Lu3Ru2Ge3 (Cmcm), r2SCAN structure, axes a < b < c by r²SCAN + SOC => average Fermi velocity 3.50 ×10⁵ m/s
PbMgLi$_2$ (Fm-3m, No. 225), DFT-r2SCAN optimised crystal structure by r²SCAN + SOC => average Fermi velocity 9.03 ×10⁵ m/s
Ir$_3$MgSi$_7$ (R-3c, No. 167), DFT-r2SCAN optimised crystal structure by r²SCAN + SOC => average Fermi velocity 4.00 ×10⁵ m/s
BiIn$_2$ (P6$_3$/mmc, No. 194), DFT-r2SCAN optimised crystal structure by DFT-HSE06 (remark: without dispersion, so weakly bound layers or chains may lie too far apart) => average Fermi velocity 11.6 ×10⁵ m/s
Sn$_3$Zr$_5$Se (P6$_3$/mcm, No. 193), DFT-r2SCAN optimised crystal structure by DFT-r2SCAN => average Fermi velocity 3.81 ×10⁵ m/s
Ni2SnP (Pnma), r2SCAN structure, axes b < c < a by LAK => average Fermi velocity 6.44 ×10⁵ m/s
CaNiIn2 (Cmcm), r2SCAN structure, axes a < c < b by LAK => average Fermi velocity 6.57 ×10⁵ m/s
CoB (Pnma, No. 62), r2SCAN-relaxed structure, b < c < a by DFT-PBEsol (remark: it has a gap, or nearly one, in some functional, so may be no metal) => average Fermi velocity 1.50 ×10⁵ m/s
C40 VSi2 (P6222), r2SCAN structure by LAK => average Fermi velocity 2.98 ×10⁵ m/s
Al$_4$NiLu (Cmcm, No. 63), r2SCAN-optimized geometry with lattice parameters a < c < b by DFT-HSE06 => average Fermi velocity 7.78 ×10⁵ m/s
L12 Ir$_3$Nb, DFT-r2SCAN optimised crystal structure by DFT-PBEsol => average Fermi velocity 7.50 ×10⁵ m/s
Au$_4$Ca$_3$ (R-3, No. 148), DFT-r2SCAN optimised crystal structure by DFT-r2SCAN => average Fermi velocity 5.77 ×10⁵ m/s